Computed values

HSE06 on r²SCAN geometries run on amorphous In-Ga-Zn oxide (In:Ga:Zn = 2:3:1), In atom (bonded to 6 O; 3.18 Å from the defect) at an O vacancy holding one H (charge -1; as H on metal; the missing O was bonded to 1 In and 2 Ga; nearest metals Ga at 1.8 Å, Ga at 1.8 Å, In at 2.1 Å, Ga at 3.6 Å and Ga at 3.6 Å) (remark: such values missed their lab check, which had only other elements; a learned potential made the glass; it may ionize in a larger cell; metals trap two of the electrons, and in HSE06 such forms are almost never as stable as charge +1; the sign means little, as η is near 1) finished: quadrupole coupling C_Q of ¹¹⁵In = 219 MHz
PBEsol run on rutile tin dioxide (P42/mnm), diffusion of interstitial gallium, path: the lowest for long-range travel along one line, charge +3 (remark: not checked against measurements) finished: migration barrier = 0.12 eV, migration volume (positive if pressure raises the barrier) = 2.1 Å³, slope of the migration barrier with tensile biaxial strain in the (001) plane = -16 meV/%, slope of the migration barrier with tensile strain under uniaxial stress along [100] = -3 meV/%
r2SCAN run on W (Im-3m), He migration by the interstitial mechanism, at the highest saddle for diffusion in three dimensions, He next to 3 W finished: Bader charge of He = -0.20 e, Bader volume of He = 3.2 Å³
r²SCAN+rVV10//rev-vdW-DF2 run on reaction Mo(PhEt)* → Mo* + PhEt* on Mo(321), PhEt: ethylbenzene (remark: the same calculation in rev-vdW-DF2 missed its lab check; the barrier may be too low, as DFT didn't follow the whole path) finished: activation barrier from the adsorbed reactant = 0.93 eV
RPBE//rev-vdW-DF2 run on adsorbed CH3CH2CH2C on Si-terminated tetragonal WSi2(112) (remark: the same calculation in rev-vdW-DF2 missed its lab check) finished: formation energy (against CH4(g) and H2(g)) = 3.68 eV
ωB97M(2)//PBE0-D3(BJ) run on gas-phase reaction NbH(OEt)4 → Nb(OEt)3 + EtOH (remark: not checked against measurements) finished: reaction enthalpy at 298 K = 206.7 kJ/mol
r²SCAN+rVV10 run on M-phase (P21/c) HfO2 (001) film with 6 layers of metal ions and vacuum on both sides, with 2 HCl taken up on each face per 26 Å² cell (remark: not checked against measurements) finished: mean bond length of Cl bound to 1 cation (at the surface) = 2.53 Å, mean Bader charge of Cl bound to 1 cation (at the surface) = -0.68 e, mean bond length of Cl bound to 2 cations (at the surface) = 2.61 Å, mean Bader charge of Cl bound to 2 cations (at the surface) = -0.66 e, mean bond length of O bound to 3 cations (at the surface) = 2.06 Å, mean Bader charge of O bound to 3 cations (at the surface) = -1.28 e
HSE06 run on β-Si3N4 (P63/m), Mg on Si's site, charge -1, spin 1/2, about Cs symmetry, nucleus: Mg with 4 N at 1.93 to 2.01 Å, part of the defect, 2.01 Å from the atom with the most spin finished: quadrupole coupling eQVzz/h of ²⁵Mg = 8.84 MHz, field-gradient asymmetry η = 0.57, net spin on the atom (in its Voronoi cell) = -0.001 electrons, net s spin on the atom (in its PAW sphere) = -0.001 electrons, net p spin on the atom (in its PAW sphere) = -0.002 electrons
HSE06-D3//r²SCAN+rVV10 run on AlCl3 adsorbed on Si0.5Ge0.5(100)-(2×1), with one H on each dimer atom, coverage 0.82 per nm², intact (remark: not checked against measurements; one random arrangement of the alloy) finished: adsorption energy (against half a free Al2Cl6 molecule) = -0.27 eV
LDA on r²SCAN+rVV10 geometries run on unsupported 6-cation-layer (001) slab cleaved from ferroelectric o-Hf0.5Zr0.5O2 (Pca21), polar axis c, Hf and Zr in alternate planes, 1×2 cell, with 2 × (OH⁻ added on the positive face and H⁺ added on the negative face), doped with 2 N for O and 1 O vacancy per 53 Å² cell, dopants in the outermost cation layer at the polarization's positive face (remark: not checked against measurements; includes a lasting rearrangement of the host; sensitive to the arrangement of H) finished: change on doping in the vacuum-level step (polarization's positive face minus polarization's negative face) = 0.30 eV
LAK on r²SCAN geometries run on am-InGaZnO4, O atom (bonded to 3 Ga; 3.59 Å from the defect) at interstitial H (charge +1; as a hydroxyl; nearest metals Zn at 2.2 Å, In at 2.6 Å, Ga at 2.7 Å, In at 2.8 Å and Ga at 2.9 Å) (remark: such values missed their lab check; a learned potential made the glass) finished: quadrupole coupling C_Q of ¹⁷O = 5.57 MHz
PBE0-D3(BJ)//ωB97X-D3(BJ) run on gas-phase dissociation InF3(thf) → InF2(thf) + F, thf: tetrahydrofuran (remark: not checked against measurements) finished: bond dissociation energy at 0 K = 4.57 eV
r2SCAN run on cubic Sc2O3 (Ia-3), interstitial H, charge +1, atom: O with 1 H at 1.00 Å, 4 Sc at 2.20 to 2.43 Å and 1 O at 2.56 Å, 1.0 Å from the defect finished: Bader charge of O (ground state) = -1.43 e, change in the Bader charge of O (from the perfect crystal) = -0.05 e
rev-vdW-DF2//r²SCAN+rVV10 run on H-passivated Si(111), reaction AsH3(g) + H* → AsH2* + H2(g) (exchange with a surface group; the two bonds swap partners) at a surface Si atom, 1.15 nm² cell (remark: not checked against measurements) finished: adsorption energy before reaction (negative if bound) = -0.15 eV, reaction energy (from the separated reactants to the separated products) = -0.48 eV, reaction energy (from the separated reactants to the adsorbed products, before desorption) = -0.52 eV, desorption energy of the gaseous product = 0.05 eV
r²SCAN on HSE06 geometries run on monoclinic zirconia, fluorine-on-oxygen substitution, charge 0, spin 1/2, on the O site with 3 Zr at a mean 2.09 Å, about C1 symmetry, nucleus: F with 3 Zr at 2.19 to 2.28 Å and 1 O at 2.49 Å, part of the defect, 2.22 Å from the atom with the most spin (remark: in a test radical the isotropic part was over 25% off the all-electron value) finished: isotropic ¹⁹F hyperfine coupling a = 10.0 MHz, axial ¹⁹F hyperfine coupling b (A∥ = a + 2b) = 6.23 MHz
HSE06 on r²SCAN geometries run on amorphous indium gallium zinc oxide with an atomic ratio of In:Ga:Zn = 3:1:2, Zn atom (bonded to 4 O; 3.32 Å from the defect) at interstitial H (charge +1; as a hydroxyl; nearest metals Zn at 2.5 Å, In at 2.7 Å, Ga at 2.8 Å, Ga at 3.0 Å and In at 3.1 Å) (remark: such values missed their lab check; a learned potential made the glass; the structure isn't a minimum in HSE06) finished: quadrupole coupling C_Q of ⁶⁷Zn = 33.9 MHz
r²SCAN ΔSCF on r²SCAN+rVV10 geometries run on adsorbate-free (111) surface of CoSi2 with Si/Co/Si as its top three atomic layers, O atom (in C5MoO5; bonded to C; one of 5 alike) of reacted Mo(CO)6 (split into C5MoO5 (on Co and Si) and CO (on Co)), coverage 0.91 per nm² (remark: not checked against measurements; other products may be lower; a charge-transfer final state, so the main line may lie higher) finished: core-level O 1s binding-energy shift (relative to O bonded to C in gaseous hexacarbonylmolybdenum, after adding the adsorbate-free surface's work function) = -2.00 eV, final-state (screening) part of the O 1s shift (relative to O bonded to C in gaseous hexacarbonylmolybdenum, after adding the adsorbate-free surface's work function) = -2.12 eV
r²SCAN+rVV10//rev-vdW-DF2 run on the reaction CH3C(N)NC(CH2)CHO* + O* → CH3C(N)NC(CH2)CO* + OH* on Cu(111) (remark: not checked against measurements) finished: reaction energy (each species adsorbed separately) = -0.03 eV
r²SCAN on r²SCAN+rVV10 geometries run on amorphous TiO2, reaction Ti-O + H2O → Ti-OH + H-O of one molecule with one Ti-O bond, lowest found in a search over such bonds (remark: barely checked against measurements; a learned potential made the glass; probably about 0.2 eV too low, to judge by coupled cluster on molecules; the search is unsure in glasses with a metal; the attacked bond doesn't fully break) finished: transition-state energy (relative to the free gas and the empty glass) = -0.17 eV
scalar-relativistic LDA run on Sc–Os pair (neutral atoms, isolated), lowest electronic state found, relative to the separate atoms (remark: not checked against measurements) finished: interaction energy (0.3 Å apart) = 8990.4 eV, interaction energy (0.35 Å apart) = 6010.3 eV, interaction energy (0.4 Å apart) = 4117.7 eV, interaction energy (0.45 Å apart) = 2883.3 eV, interaction energy (0.5 Å apart) = 2070.2 eV, interaction energy (0.6 Å apart) = 1136.4 eV
rev-vdW-DF2//r²SCAN+rVV10 run on CF2 adsorbed on the α-quartz SiO2 (0001) surface (9.7 geminal silanols nm⁻²), coverage 0.70 per nm², reacted: CHOF2 (with OH from the surface, on Si) (remark: the same calculation in r2SCAN+rVV10 missed its lab check; other products may be lower) finished: reactive adsorption energy from the gas (negative if exothermic) = -1.23 eV
vdW-DF2 run on SiMe3(OEt) adsorbed on Ru(0001), with a full layer of H in fcc hollows, coverage 0.99 per nm², intact (remark: not checked against measurements) finished: adsorption energy (negative if bound) = -0.50 eV
RPBE//r²SCAN+rVV10 run on (100) surface of HfF4, reaction Hf* + 4 F* + Ga(NMe2)3(g) → Hf vacancy + HfF3(NMe2)(g) + GaF(NMe2)2(g) at a top Hf atom (originally bonded to 6 F), 1.52 nm² cell (remark: r2SCAN+rVV10 missed its lab check on which materials etch) finished: overall reaction energy per atom removed = 1.07 eV
transition-state theory on CCSD(T)//PBE0-D3(BJ) run on gas-phase reaction SiMe3(tBu) → SiHMe3 + Me2C=CH2 (remark: not checked against measurements) finished: log10 of the high-pressure rate constant in s⁻¹ (200 °C) = -28.7, log10 of the high-pressure rate constant in s⁻¹ (300 °C) = -21.3, log10 of the high-pressure rate constant in s⁻¹ (400 °C) = -16.1